r2SCAN meta-GGA run on hexagonal Au₂YZn₃ in P6/mmm, #191 finished: real dielectric function ε_1(633 nm) = -6.0, imaginary permittivity ε″ at 633 nm = 7.9
r2SCAN meta-GGA run on monoclinic Bi₂In₅Sn₄ in C2/m, #12 finished: real dielectric function ε_1(633 nm) = -38, imaginary permittivity ε″ at 633 nm = 19
r2SCAN meta-GGA run on orthorhombic Cu₂In₅La in Immm, #71 finished: real dielectric function ε_1(633 nm) = -12, imaginary permittivity ε″ at 633 nm = 33
r2SCAN meta-GGA run on Sc3Ir in Immm finished: real dielectric function ε_1(633 nm) = 0.84, imaginary permittivity ε″ at 633 nm = 17
r2SCAN meta-GGA run on monoclinic AsN₂S₃Sc₆ in C2/m, #12 finished: real dielectric function ε_1(633 nm) = 3.3, imaginary permittivity ε″ at 633 nm = 5.4
r2SCAN meta-GGA run on orthorhombic Ca₂GaPd₂Zn in Ibam, #72 finished: real dielectric function ε_1(633 nm) = -8.5, imaginary permittivity ε″ at 633 nm = 11
r2SCAN meta-GGA run on hexagonal CCrGaMo in P6̄m2, #187 finished: real dielectric function ε_1(633 nm) = 4.6, imaginary permittivity ε″ at 633 nm = 19
r2SCAN+rVV10 run on hexagonal PtSbSr in P6̄m2, #187 finished: real dielectric function ε_1(633 nm) = -5.2, imaginary permittivity ε″ at 633 nm = 6.7
r2SCAN meta-GGA run on orthorhombic B₆CrMn₂ in Immm, #71 finished: real dielectric function ε_1(633 nm) = 14, imaginary permittivity ε″ at 633 nm = 22
r2SCAN meta-GGA run on rhombohedral AlGa₂Pd₄Sr in R3̄m, #166 finished: real dielectric function ε_1(633 nm) = -9.6, imaginary permittivity ε″ at 633 nm = 9.7
r2SCAN meta-GGA run on monoclinic S₂₂Tm₁₅ in C2/m, #12 finished: real dielectric function ε_1(633 nm) = 6.5, imaginary permittivity ε″ at 633 nm = 0.19
r2SCAN meta-GGA run on orthorhombic BaMgPd₂ in Pmmn, #59 finished: real dielectric function ε_1(633 nm) = -3.1, imaginary permittivity ε″ at 633 nm = 11
r2SCAN meta-GGA run on tetragonal P₃Pt₄Sr₂ in I4̄m2, #119 finished: real dielectric function ε_1(633 nm) = 2.3, imaginary permittivity ε″ at 633 nm = 13
r2SCAN meta-GGA run on monoclinic Al₃CaMg₉ in C2/m, #12 finished: real dielectric function ε_1(633 nm) = -27, imaginary permittivity ε″ at 633 nm = 20
r2SCAN meta-GGA run on tetragonal As₂MgPt₇ in I4/mmm, #139 finished: real dielectric function ε_1(633 nm) = -2.8, imaginary permittivity ε″ at 633 nm = 25
r2SCAN meta-GGA run on orthorhombic Ca₂MgSn₅ in Pbam, #55 finished: real dielectric function ε_1(633 nm) = -25, imaginary permittivity ε″ at 633 nm = 18
r2SCAN+rVV10 run on LaBi3 in Cmcm finished: real dielectric function ε_1(633 nm) = -11, imaginary permittivity ε″ at 633 nm = 15
r2SCAN meta-GGA run on orthorhombic LaN₆Ti₄ in Cmcm, #63 finished: real dielectric function ε_1(633 nm) = 12, imaginary permittivity ε″ at 633 nm = 2.5
r2SCAN meta-GGA run on cubic Co₂TaZn in Fm3̄m, #225 finished: real dielectric function ε_1(633 nm) = 16, imaginary permittivity ε″ at 633 nm = 22
r2SCAN meta-GGA run on La2Cu7Zn3 in P2/m finished: real dielectric function ε_1(633 nm) = -11, imaginary permittivity ε″ at 633 nm = 8.2
r2SCAN meta-GGA run on Sr2MgSn in Fm-3m finished: real dielectric function ε_1(633 nm) = 0.19, imaginary permittivity ε″ at 633 nm = 17
r2SCAN meta-GGA run on Ag4AuZn4 in I4/mmm finished: real dielectric function ε_1(633 nm) = -16, imaginary permittivity ε″ at 633 nm = 12
r2SCAN meta-GGA run on Ni2PdPt in P4/mmm finished: real dielectric function ε_1(633 nm) = -17, imaginary permittivity ε″ at 633 nm = 22
r2SCAN meta-GGA run on CaCuIn5 in P4/mmm finished: real dielectric function ε_1(633 nm) = -24, imaginary permittivity ε″ at 633 nm = 22
r2SCAN meta-GGA run on monoclinic Ge₂Ni₃Y₂ in C2/m, #12 finished: real dielectric function ε_1(633 nm) = 1.4, imaginary permittivity ε″ at 633 nm = 17
r2SCAN meta-GGA run on NaPt3O4 in Pm-3n finished: real dielectric function ε_1(633 nm) = 4.9, imaginary permittivity ε″ at 633 nm = 6.3
r2SCAN meta-GGA run on orthorhombic Ge₂Th in Cmmm, #65 finished: real dielectric function ε_1(633 nm) = 4.4, imaginary permittivity ε″ at 633 nm = 17
r2SCAN meta-GGA run on orthorhombic CaGa₆Mg₆ in Immm, #71 finished: real dielectric function ε_1(633 nm) = -23, imaginary permittivity ε″ at 633 nm = 17
r2SCAN meta-GGA run on tetragonal Ca₁₂MgSr₃ in P4/mmm, #123 finished: real dielectric function ε_1(633 nm) = -9.2, imaginary permittivity ε″ at 633 nm = 4.1
r2SCAN meta-GGA run on orthorhombic Al₂AuSc in Cmcm, #63 finished: real dielectric function ε_1(633 nm) = 1.2, imaginary permittivity ε″ at 633 nm = 20
r2SCAN meta-GGA run on tetragonal B₂Nb₂Ru in P4/mbm, #127 finished: real dielectric function ε_1(633 nm) = 2.7, imaginary permittivity ε″ at 633 nm = 24
r2SCAN meta-GGA run on rhombohedral AlRhY₄Zn₂ in R3̄m, #166 finished: real dielectric function ε_1(633 nm) = 0.33, imaginary permittivity ε″ at 633 nm = 16